compound, symmetry, system, theory, remark, result
MgCdZn2O4, Pm, -, DFT (PBEsol), -, m_h* (harmonic average over directions) 0.515 m₀; Hill shear modulus 33.38 GPa; E_VRH 91.98 GPa; Poisson's ratio (Hill) 0.378; longitudinal acoustic velocity (polycrystalline average) 5.635 km s⁻¹
MoNi7, Fm-3m, -, SevenNet-0 (machine-learned potential), -, volume 11.5 A^3/atom
Co2Ni3Pt5Cu6, P1, P1 order with 62% unlike pairs, EAM (force field), -, volume 12.2 A^3/atom
Pb4CdTe5, C2/m, pressurized to 6 GPa, DFT (PBEsol), doubtful: the gap is so narrow that the bands may be crossed or inverted, calculated lowest direct bandgap 0.823 eV
Pb2MnWO6, C2/m, -, r2SCAN meta-GGA, doubtful, m_h* (harmonic average over directions) 0.858 m₀
Ti2InGa, P4/mmm, -, DFT (PBEsol), -, Debye temperature derived from elastic moduli 400.9 K
PuSi, Pnma, -, DFT-LDA, doubtful: it includes the strain energy of another functional's geometry, ΔE_f -0.41 eV/atom
BeCdHgSe3, P3m1, biaxially strained by -0.5% in the (0001) plane, ωB97X, -, calculated lowest direct bandgap 5.612 eV
Pt3S3TeSe2, Cm, +1.6% biaxial (001) strain at constant perpendicular cell length, DFT (PBEsol), -, average nearest-neighbor distance ⟨d_NN⟩ 2.442 angstrom; minimum first-shell coordination distance d_min of S 2.355 angstrom; maximum distance from S to its first-shell neighbors 2.459 angstrom
MnFe2Si, Fm-3m, -2% biaxial strain in the (001) plane, HSE06 hybrid DFT, -, average DOS within approximately ±0.2 eV of the Fermi level 0.243 states/eV per atom; DOS spin polarization near E_F 99.84 %; highest spin moment of any atom 3.250 μB
Sc6AlGaN8, C2, -, r2SCAN meta-GGA, -, volume 10.9 A^3/atom
MnGa2, P4/mmm, -, optB88-vdW, -, average DOS within approximately ±0.2 eV of the Fermi level 0.459 states/eV per atom; avg. Fermi velocity v_F 4.390 10⁵ m/s; DOS spin polarization near E_F -10.90 %; highest spin moment of any atom 1.707 μB